Calculated properties

Calculations on rhombohedral MgIn₂S₄ (magnesium indium sulfide) [#166] with HSE yield a least vertical distance from the electrons' band to the next, near its edge, in HSE06, up to 5 eV of 1.09 eV and a limited density-of-states mass of the electrons in HSE06 of 0.75 mₑ.
With HSE, we obtain for orthorhombic As1 Be1 Ga1 Te1 [#31] a least vertical distance from the electrons' band to the next, near its edge, in HSE06, up to 5 eV of 0.00 eV.